Calculated properties

At the B3LYP-D4/C-PCM with 12 explicit outer waters level, the monoanion [VO$_{2}$Cl(OH)]⁻ in water solution (tetrahedral shape, 2S + 1 = 1) shows a mean distance from vanadium to the coordinated chlorine atoms of 2.239 angstrom, a V–oxo bond length (avg.) of 1.627 angstrom, a mean V–O(hydroxido) bond length of 1.791 angstrom, a number of H-bonds donated to outer-shell waters of 1 and a number of hydrogen bonds accepted from outer-sphere water molecules of 6. According to rev-vdW-DF2//r²SCAN+rVV10, the removal of one surface atom as RuO4(g) on initially clean Ru(10-10) after adsorption of 26.2 O atoms per nm² (lateral cell area of 0.92 nm²) (remark: not checked against measurements; a rebuilt layer, which a real surface needn't reach; an upper bound; its electronic state is in doubt; r2SCAN+rVV10's magnetism here may be an artefact) has a removal energy at the easiest site found, with any ligands taken from the surface of 5.88 eV. At the HSE06 (relaxed in HSE06) level, interstitial O in amorphous In-Ga-Zn oxide (In:Ga:Zn = 3:1:1) (remark: a learned potential made the glass; not checked against measurements, and a related check on crystals missed) shows a σ[ε(0/-2)], site-to-site of 0.25 eV, a σ[ε(0/-1)], site-to-site of 0.35 eV, a σ[ε(-1/-2)], site-to-site of 0.28 eV, a standard deviation across defect sites of the 0/-2 thermodynamic transition level measured from the valence band edge of 0.23 eV, a standard deviation across defect sites of the 0/-1 thermodynamic transition level measured from the valence band edge of 0.35 eV and a standard deviation across defect sites of the -1/-2 thermodynamic transition level measured from the valence band edge of 0.25 eV. At the r²SCAN+rVV10 level, a shorted capacitor of wurtzite ZnO (0001) between Ir(111) electrodes (8 cation planes thick, fcc Ir strained to fit the film, abrupt single-domain model) (remark: this method missed its lab check; carriers spilled into the film in r2SCAN+rVV10, so barriers and fields reflect a pinned band edge, not the interface; includes any change in the interface's bonding) shows a change in electron Schottky barrier height on polarization reversal (P away from minus toward the electrode) of -0.93 eV, a change in electron barrier height on polarisation reversal (away from the electrode minus towards it, rescaled to a thick film) of -0.88 eV and an effective screening length λ$_{eff}$ of -0.046 angstrom. At the rev-vdW-DF2//r²SCAN+rVV10 level, the reaction O-H* + RuO4 → O-RuO3(OH)* on non-crystalline SiO$_{2}$ with 4.1 surface OH groups per square nanometer (lateral cell area: 1.45 nm²) (remark: not checked against measurements; one patch of a glass that a learned potential made; the slab has a lower form) shows a ΔE$_{rxn}$ (separated reactants → adsorbed products) of 0.62 eV. According to PBEsol, boron on the aluminum site in nickel monoaluminide (NiAl) [Pm-3m] (remark: not checked against measurements) has a relative formation energy of B (most stable site = 0) under extreme Ni-rich conditions, at which a native defect forms at no energy cost of 0.00 eV, a relative formation energy of B (most stable site = 0) under extreme Al-rich conditions, at which a native defect forms at no energy cost of 0.28 eV and a ΔE$_{f}$ relative to the most stable B site (midpoint chemical potentials) of 0.00 eV. According to r²SCAN+rVV10, tricarbonyl(1,3-cyclohexadiene)ruthenium adsorbed on Mo native oxide, modeled as a-MoO$_{3}$ with 4.1 OH/nm² (lateral cell area: 1.46 nm²) (remark: not checked against measurements; an electron probably moves on adsorption; one patch of a glass that a learned potential made) has a molecular adsorption energy, E(surface + molecule) − E(surface) − E(molecule) of -1.00 eV. According to HSE06, interstitial Mn in zinc-blende GeSi [F-43m] (remark: a lower state may be missing; less sure for a partly filled d or f shell; this method missed its lab check) has a trap level E$_{t}$ − E$_{v}$ (2+/1+) of 0.38 eV, a trap depth E$_{c}$ − E$_{t}$ (2+/1+) of 0.71 eV, a trap level E$_{t}$ − E$_{v}$ (1+/0) of 0.95 eV and a trap depth E$_{c}$ − E$_{t}$ (1+/0) of 0.14 eV. According to binary-encounter-Bethe (BEB) theory on Hartree-Fock orbitals with an ωB97M-V threshold, gaseous MgCp (name: (cyclopentadienyl)magnesium) (remark: not checked against measurements) has a σ$_{ion}$ (total, electron impact, 8 eV) of 0.565 Å², a σ$_{ion}$ (total, electron impact, 10 eV) of 1.76 Å², a σ$_{ion}$ (total, electron impact, 12 eV) of 3.07 Å², a σ$_{ion}$ (total, electron impact, 15 eV) of 4.65 Å², a σ$_{ion}$ (total, electron impact, 20 eV) of 7.47 Å² and a σ$_{ion}$ (total, electron impact, 30 eV) of 11.2 Å². According to r²SCAN+rVV10, the reaction BuSH → SBu* + H* (by S-H scission; BuSH = butanethiol) on Ir(111) (clean surface) (lateral cell area: 1.02 nm²) (remark: this method missed its lab check on barriers) has an activation energy from the adsorbed state of 0.27 eV and a TS energy relative to separated reactants of -1.68 eV. According to PBEsol at r²SCAN's lattice, B on Si's site next to C on N's site in beta-Si3N4 [P63/m] (charge +1, C1 symmetry, local vibrational mode: the highest of 3) (remark: may lie within the host's longitudinal optical band) has a harmonic vibrational frequency of 1158 cm^-1. At the r²SCAN + SOC level, Ti2Ni-type Hf$_{2}$Rh (cell and coordinates from the r²SCAN meta-GGA) shows a G/A (ballistic) across (001) of 0.283 ×10¹⁵ S/m², a G/A (ballistic) across (110) of 0.313 ×10¹⁵ S/m² and a G/A (ballistic) across (111) of 0.328 ×10¹⁵ S/m².